Simulation summary

Crystal  Space group  Case  Method  Remark  Result
LaScTiIr2  I-4m2  Zr substituting for Sc, 1 in 5  mTASK  doubtful: the average over energy may be far from the value at the Fermi level itself, and can even change the other way  average DOS within approximately ±0.4 eV of the Fermi level 0.806 states/eV per atom
Bi2Ca3NaH  Immm  -  r²SCAN+SOC  -  theoretical Eg^dir 1.197 eV